Simulation summary

1. NaBaSrO6Cl [F-43m]: MACE-MPA-0 (machine-learned potential) highest zone-center phonon frequency of the computed cell 531.9 cm-1, NaSr2O6Cl–NaBa2O6Cl mixing energy (Fm-3m endmembers as reference) 22.07 meV per atom
2. Zn4Sn3GeO12 [Cm]: rigid-ion Morse (force field) highest zone-center phonon frequency of the computed cell 987.4 cm-1
3. Sr5SbP2O12 [P2/m]: SevenNet-0 (machine-learned potential) highest zone-center phonon frequency of the computed cell 781.2 cm-1
4. V3SnO8 [Immm]: CHGNet 0.3.0 (machine-learned potential) highest zone-center phonon frequency of the computed cell 652.2 cm-1, VO2–SnO2 mixing energy (P42/mnm endmembers as reference) -4.623 meV per atom
5. Be4TeSe3 [P-43m]: DFT-PBEsol highest zone-center phonon frequency of the computed cell 618.0 cm-1, BeTe–BeSe mixing energy (F-43m endmembers as reference) 30.44 meV per atom
6. Be5ZnO6 [P31m]: DFT-PBE highest zone-center phonon frequency of the computed cell 811.3 cm-1, BeO–ZnO mixing energy (P63mc endmembers as reference) 42.75 meV per atom
7. Ga3PN2 [P-1]: DFT-r2SCAN highest zone-center phonon frequency of the computed cell 737.4 cm-1, GaP–GaN mixing energy (R-3m endmembers as reference) 4.162 meV per atom
8. SnGeSb2Se5 [Cm]: MACE-MPA-0 (machine-learned potential) highest zone-center phonon frequency of the computed cell 171.4 cm-1